Simulation summary

r2SCAN meta-GGA predicts that a Zn atom (bonded to 5 O; 2.73 Å from the defect) at interstitial H (charge +1; as a hydroxyl; nearest metals In at 2.5 Å, In at 2.6 Å, Zn at 2.7 Å, In at 2.8 Å and Zn at 2.9 Å) in amorphous ternary oxide containing indium and zinc in a mole ratio of 2 to 1 (remark: such values missed their lab check; a learned potential made the glass) has a quadrupole coupling C_Q of ⁶⁷Zn of -17.7 MHz and a field-gradient asymmetry η of 0.24. G0W0@ωB97X-D3(BJ)//ωB97X-D3(BJ) predicts that gaseous Hf(NMe2)3(OEt) (name: tris(dimethylamido)(ethoxo)hafnium) (remark: not checked against measurements) has a binding energy of occupied level 1 (counted from the highest, with levels of like energy grouped) of 8.0 eV, a binding energy of occupied level 2 (counted from the highest, with levels of like energy grouped) of 8.2 eV, a binding energy of occupied level 3 (counted from the highest, with levels of like energy grouped) of 10.1 eV, a binding energy of occupied level 4 (counted from the highest, with levels of like energy grouped) of 11.1 eV, a binding energy of occupied level 5 (counted from the highest, with levels of like energy grouped) of 12.8 eV and a binding energy of occupied level 6 (counted from the highest, with levels of like energy grouped) of 13.2 eV. optB88-vdW//rev-vdW-DF2 gives the dissociation of adsorbed BH into adsorbed B and H on Ir(100) (remark: not checked against measurements) a reaction energy (each species adsorbed separately) of -0.38 eV. DD-r²SCAN predicts that N on O's site next to Si on Y's site in cubic Y2O3 (space group Ia-3) (in its lowest form at each charge) (remark: the supercell may bias an open shell's anisotropy; not checked against measurements) has a slope of the formation energy with tensile biaxial strain in the (001) plane (charge +1, Fermi level at the valence band top, minimum over orientations) of 77 meV/%, a slope of the formation energy with tensile biaxial strain in the (001) plane (charge +1, Fermi level at the valence band top, maximum over orientations) of 141 meV/%, a slope of the formation energy with tensile strain under uniaxial stress along [110] (charge +1, Fermi level at the valence band top, minimum over orientations) of 9 meV/% and a slope of the formation energy with tensile strain under uniaxial stress along [110] (charge +1, Fermi level at the valence band top, maximum over orientations) of 73 meV/%. HSE06 hybrid DFT predicts that Ru_Ge in rutile GeO₂ (charge +1, spin 3/2, about D2h symmetry, nucleus: Ru with 6 O at 1.91 to 1.94 Å, part of the defect and with the most spin) (remark: transition-metal guests' couplings missed their lab check; the orbital term is left out, and may be large) has an isotropic ¹⁰¹Ru hyperfine coupling a of 64.5 MHz and an axial ¹⁰¹Ru hyperfine coupling b (A∥ = a + 2b) of -1.89 MHz. rev-vdW-DF2 predicts that Nb_4 cluster on graphene (most stable structure located, not reacted with the substrate) (remark: the same calculation in r2SCAN+rVV10 missed its lab check) has a binding energy per atom against isolated adatoms (positive if bound) of 2.78 eV, an energy to detach one atom as an isolated adatom of 3.49 eV, an energy per atom relative to the bulk metal of 2.90 eV and an energy to split into adsorbed clusters of 2 and 2 atoms of 4.74 eV. DD-r²SCAN gives Al on Si's site next to interstitial F in 4H-SiC (space group P63mc) (on the hexagonal site of Si, net spin 0 μB at charge 0 and 1 μB at charge -1, in a metastable form at charge 0) (remark: one charge is never the lowest (negative U)) a mass-weighted displacement ΔQ between the charge states (0/-1) of 7.15 amu^½ Å and a largest displacement of an atom between the charge states (0/-1) of 1.49 Å. r²SCAN with half a core hole gives an O atom (neighbours Ga at 1.80 Å (which has 4 O), Ga at 1.87 Å (4 O), Ga at 2.17 Å (5 O)) in amorphous ternary oxide containing gallium and zinc in a mole ratio of 5 to 1 (quenched, defect-free, sample ID 5, 1 eV broadening applied, energy calibrant: measured ZnO peak) (remark: not checked against measurements; a learned potential made the glass) a peak cross-section of the O K-edge absorption (1st of 4 peaks) of 1.05 Mb, a peak cross-section of the O K-edge absorption (2nd of 4 peaks) of 0.92 Mb, a peak cross-section of the O K-edge absorption (3rd of 4 peaks) of 1.03 Mb and a peak cross-section of the O K-edge absorption (4th of 4 peaks) of 0.51 Mb.